SevenNet-l3i5 (machine-learned potential) gives trigonal SrLaAg₂Ga₂ in P3̄m1 a B0 of 44 GPa.
MACE-MPA-0 (machine-learned potential) gives trigonal Al₂TaC₃ in P3̄m1 an atomic volume of 10.4 Å^3/atom.
HSE06 hybrid DFT gives cubic Pt₃Ga in Pm3̄m (same cell size and shape as Pt₃Pb) a calculated energy band gap of 0.00 eV.
DFT (PBEsol) gives tetragonal SeO₂ in P4₁2₁2 a formation energy of -0.73 eV atom⁻¹. When SeO2 (P42/mbc) is measured, the formation enthalpy is -225.35 kJ/mol (298 K).